crystal & space group & system & method & remark & result \\
\hline
solid Ni(C12H28NP2Se)2 (C12H28NP2Se has SMILES CC(C)P(N=P([Se-])(C(C)C)C(C)C)C(C)C) & - & 2 formula units per primitive cell of the P21/c molecular crystal & r2SCAN+rVV10//rev-vdW-DF2 & the same calculation in rev-vdW-DF2 missed its lab check on differences between like compounds; melting and decomposition are ignored & log10 of the vapor pressure in Pa (25 °C) -15.0; log10 of the vapor pressure in Pa (275 °C) 0.7; log10 of the vapor pressure in Pa (325 °C) 2.3; log10 of the vapor pressure in Pa (375 °C) 3.6; sublimation temperature at a vapor pressure of 1 Torr 593 K \\
interstitial C inside the layer in free-standing monolayer 2H-WS2 & - & - & dielectric-dependent range-separated hybrid r2SCAN & the same atoms are lower as another defect; one charge is never the lowest in HSE06 (negative U); such values missed their lab check & transition level above valence band (+2/+1) 0.68 eV; transition level below conduction band (+2/+1) 2.25 eV; transition level relative to the vacuum level (+2/+1) -5.75 eV; transition level above valence band (+1/0) 0.29 eV; transition level below conduction band (+1/0) 2.63 eV; transition level relative to the vacuum level (+1/0) -6.14 eV \\
Ta(HBr)(NH)Br3 adsorbed on N-terminated ε-TaN(10-11) & - & - & optB88-vdW//rev-vdW-DF2 & the same calculation in rev-vdW-DF2 missed its lab check & formation energy (against Ta(s), HBr(g), NH3(g) and H2(g)) -7.59 eV \\
reaction SnCl$_{3}$(NC$_{4}$H$_{8}$)(g) + e⁻ → SnCl$_{2}$(NC$_{4}$H$_{8}$)⁺(g) + Cl⁻(g) + e⁻ & - & ligand: pyrrolidino & PBE0-D3(BJ)//ωB97X-D3(BJ) & not checked against measurements & thermochemical threshold energy at 0 K 7.54 eV \\
pristine NiAl (110) facet & - & N atom (bonded to N and O, and to Ni of the surface) of intact adsorbed N2O, θ = 1.08 nm⁻² & r2SCAN ΔSCF on r2SCAN+rVV10 geometries & not checked against measurements; at best metastable, as a reacted form is lower & core-level N 1s binding-energy shift (relative to N bonded to N and O in gaseous N2O, after adding the adsorbate-free surface's work function) -8.25 eV; initial-state part of the N 1s shift (relative to N bonded to N and O in gaseous N2O, after adding the adsorbate-free surface's work function) -2.77 eV; final-state (screening) part of the N 1s shift (relative to N bonded to N and O in gaseous N2O, after adding the adsorbate-free surface's work function) -5.48 eV \\
one Li atom on free-standing pristine monolayer 1H-MoS2, at 2% biaxial tension & - & - & RPBE on r2SCAN+rVV10 geometries & the same calculation in r2SCAN+rVV10 missed its lab check; the saddle is unconfirmed & energy relative to the free atom (at the transition state for passing through) 2.20 eV \\
β-Ga2O3 & C2/m & C on O's site next to Si on Ga's site, charge -1, on the O site with 4 Ga at 1.87 to 2.07 Å and the Ga site with 4 O at 1.84 to 1.87 Å, atom: Ga with 1 C at 1.95 Å and 5 O at 1.97 to 2.24 Å, 2.0 Å from the defect & DFT (r2SCAN) & - & Bader charge of Ga (ground state) 1.80 e; change in the Bader charge of Ga (from the perfect crystal) -0.20 e \\
α-quartz SiO2(10-10) with 7.6 vicinal silanols per nm² & - & etch step (*O)3Si(OH) + HF(g) + HF(g) → (*O)3SiF + HF(g) + H2O(g) (HF replacing OH, with a second HF as the proton's relay), 1.31 nm² cell & HSE06-D3(BJ)//r2SCAN+rVV10 & - & computed gap of the thin slab with its surface states (before the step) 7.54 eV; highest occupied level of the slab (before the step, relative to vacuum) -9.41 eV; lowest unoccupied level of the slab (before the step, relative to vacuum) -1.87 eV; computed gap of the thin slab with its surface states (after the step, with any gaseous product gone) 7.42 eV; highest occupied level of the slab (after the step, with any gaseous product gone, relative to vacuum) -9.28 eV; lowest unoccupied level of the slab (after the step, with any gaseous product gone, relative to vacuum) -1.86 eV \\
amorphous multicomponent oxide with In, Ga and Zn cations in a mole ratio of 1:3:2 & - & In atom (bonded to 4 O and 1 H; to 5 O without the defect; 1.98 Å from the defect) at an O vacancy holding one H (charge +1; as H on metal; the missing O was bonded to 2 In, 1 Ga and 1 Zn; nearest metals Ga at 1.7 Å, In at 2.1 Å, In at 2.6 Å, Zn at 2.6 Å and Ga at 3.7 Å) & DFT (r2SCAN) & such values missed their lab check, which had only other elements; a learned potential made the glass & quadrupole coupling C_Q of ¹¹⁵In -329 MHz; field-gradient asymmetry η 0.06 \\
β-trisilicon tetranitride & - & $\mathrm{C_{Si}}$ defect, charge -3, spin 1/2, about C1 symmetry, nucleus: Si with 4 N at 1.72 to 1.77 Å, 2.92 Å from the atom with the most spin & PBEsol on HSE06 geometries & this charge is never the stable one; the isotropic part lacks core polarization & isotropic ²⁹Si hyperfine coupling a -26.8 MHz; axial ²⁹Si hyperfine coupling b (A∥ = a + 2b) -2.50 MHz \\
amorphous multicomponent oxide with In, Ga and Zn cations in a mole ratio of 4:2:3 & - & O atom (bonded to 2 In and 1 Zn; to 1 In, 1 Ga and 1 Zn without the defect; 2.52 Å from the defect) at an O vacancy holding one H (charge -1; as H on metal; the missing O was bonded to 1 In, 1 Ga and 1 Zn; nearest metals Zn at 1.8 Å, In at 1.8 Å, In at 2.8 Å, In at 2.9 Å and Ga at 3.1 Å) & HSE06 on r2SCAN geometries & such values missed their lab check; a learned potential made the glass; metals trap two of the electrons, and in HSE06 such forms are almost never as stable as charge +1 & quadrupole coupling C_Q of ¹⁷O 1.79 MHz \\
Ru(0001) with a quarter monolayer of C & - & - & r2SCAN+rVV10 & the added element's arrangement is assumed & d-band centre of top-layer Ru relative to the Fermi level -1.65 eV \\